Calculated properties

At the r2SCAN meta-GGA level, substitutional Be on the Si site next to substitutional Ti on the Si site (Be_Si–Ti_Si) in 4H-carborundum (P63mc, #186) (lowest formation energy configuration for each q) (remark: the spin is unsure; not checked against measurements) shows a (0/-) CTL above the VBM of 0.27 eV, a linear pressure coefficient of ε(0/-1) − E_VBM of 4 meV/GPa and a shift per unit pressure of the (0/-1) trap depth measured from the conduction band edge, EC − ET of -2 meV/GPa. At the r2SCAN meta-GGA level, substitutional N on the O site next to substitutional Ta on the Hf site (N_O–Ta_Hf) in monoclinic hafnium dioxide (lowest formation energy configuration for each q) (remark: its two charges lie on unlike sites or axes; not checked against measurements) shows a (0/-) CTL above the VBM of 4.30 eV, a linear pressure coefficient of ε(0/-1) − E_VBM of 20 meV/GPa and a shift per unit pressure of the (0/-1) trap depth measured from the conduction band edge, EC − ET of -14 meV/GPa. At the r2SCAN meta-GGA level, substitutional Au next to a Li interstitial (Au_Si–Li_i) in elemental silicon (lowest formation energy configuration for each q) (remark: the spin is unsure) shows a (0/-) CTL above the VBM of 0.56 eV, a linear pressure coefficient of ε(0/-1) − E_VBM of -2 meV/GPa and a shift per unit pressure of the (0/-1) trap depth measured from the conduction band edge, EC − ET of -16 meV/GPa. According to HSE06 hybrid DFT, substitutional Y on the Zr site next to a missing O atom (Y_Zr–V_O) in hafnium zirconate (Pc, #7) (O site, CN = 1 Hf + 2 Zr, ⟨d⟩ = 2.11 Å, M = 0 μB (q = +1) and 1 μB (q = 0)) has a (+/0) CTL above the VBM of 3.89 eV and a (+/0) CTL below the CBM of 1.73 eV. According to r2SCAN+rVV10, Al on P's site in free-standing monolayer phosphorene (remark: such values missed their lab check) has a (0/-) CTL above the VBM of 1.29 eV, a (0/-) CTL below the CBM of -0.26 eV and a charge-state transition energy E(0/-1) on the absolute vacuum scale of -3.90 eV. At the r2SCAN meta-GGA level, substitutional F on the N site next to substitutional Mn on the Ga site (F_N–Mn_Ga) in gallium mononitride (μ_tot(q = +2) = 4 μB, μ_tot(q = +1) = 5 μB) (remark: this method missed its lab check) shows a (2+/+) CTL above the VBM of 0.55 eV and a (2+/+) CTL below the CBM of 1.82 eV. According to HSE06 hybrid DFT, substitutional Pd (Pd_Ge) in germanium (μ_tot(q = +1) = 1 μB, μ_tot(q = 0) = 0 μB) (remark: the spin is unsure) has a (+/0) CTL above the VBM of 0.03 eV and a (+/0) CTL below the CBM of 0.76 eV. At the HSE06 hybrid DFT level, As on the Ga site next to substitutional Cu on the Ga site (As_Ga–Cu_Ga) in gallium monoarsenide (lowest formation energy configuration for each q) shows a (+/0) CTL above the VBM of 0.05 eV, a linear pressure coefficient of ε(+1/0) − E_VBM of -5 meV/GPa and a shift per unit pressure of the (+1/0) trap depth measured from the conduction band edge, EC − ET of 122 meV/GPa. At the r2SCAN meta-GGA level, N on C's site in C (Fd-3m) (net spin 0 μB at charge +1 and 1 μB at charge 0) (remark: this method missed its lab check) shows a (+/0) CTL above the VBM of 2.81 eV and a (+/0) CTL below the CBM of 1.55 eV. Experiment gives C (diamond, Fd-3m) a defect level below the conduction band of 1.7 eV (for N, donor). According to HSE06 hybrid DFT, substitutional Pt on the Sn site (Pt_Sn) in rutile tin(IV) oxide (P42/mnm, #136) (lowest formation energy configuration for each q) (remark: not checked against measurements) has a (+/0) CTL above the VBM of 0.82 eV, a linear pressure coefficient of ε(+1/0) − E_VBM of 7 meV/GPa and a shift per unit pressure of the (+1/0) trap depth measured from the conduction band edge, EC − ET of 48 meV/GPa. According to HSE06 hybrid DFT, substitutional Ca on the Al site next to substitutional Si on the Al site (Ca_Al–Si_Al) in aluminium nitride (lowest formation energy configuration for each q) (remark: the spin is unsure; the pair may not be bound; not checked against measurements) has a (2+/+) CTL above the VBM of 0.04 eV, a linear pressure coefficient of ε(+2/+1) − E_VBM of -5 meV/GPa and a shift per unit pressure of the (+2/+1) trap depth measured from the conduction band edge, EC − ET of 48 meV/GPa. At the rev-vdW-DF2 level, Sc substitutional at the Hf site of freestanding single-layer 1T-HfS2 (remark: depends on the cell's size; such values missed their lab check) shows a (+/0) CTL above the VBM of -0.85 eV, a (+/0) CTL below the CBM of 2.07 eV and a charge-state transition energy E(+1/0) on the absolute vacuum scale of -7.37 eV. At the G0W0 from r2SCAN + r2SCAN+rVV10 relaxation energies level, substitutional As on the Mg site (As_Mg) in Mg3CdTe4 (P-43m, #215) (atomically ordered alloy) (remark: spin-orbit coupling matters here, and is left out; the host's gap may be too narrow; not converged with the cell's size; not checked against measurements) shows a (+/0) CTL above the VBM of 2.04 eV and a (0/-) CTL above the VBM of 2.44 eV. According to HSE06 hybrid DFT, Si on N's site in Al7BN8 (Cm) (an ordered alloy, on the 2a site with 1 B + 3 Al neighbours at a mean 1.83 Å) (remark: a charge may not be stable; the host's gap may be too narrow; not checked against measurements) has a (4+/3+) CTL above the VBM of 2.06 eV and a (4+/3+) CTL below the CBM of 2.98 eV. At the HSE06 hybrid DFT level, a Zn interstitial (Zn_i) in paratellurite (tellurium(IV) oxide) (remark: a lower state may be missing; the host's gap may be too narrow; this method missed its lab check) shows a (0/2-) CTL above the VBM of 2.96 eV and a (0/2-) CTL below the CBM of 1.24 eV. According to r2SCAN with HSE06 band edges, substitutional Ta on the Zn site (Ta_Zn) in Zn4SeS3 (P-43m, #215) (atomically ordered alloy) (remark: spin-orbit coupling matters here, and is left out; less sure for a partly filled d or f shell; a charge may not be stable; the host's gap may be too narrow) has a (+/0) CTL above the VBM of 2.76 eV, a (+/0) CTL below the CBM of 0.27 eV, a (0/-) CTL above the VBM of 2.81 eV and a (0/-) CTL below the CBM of 0.22 eV.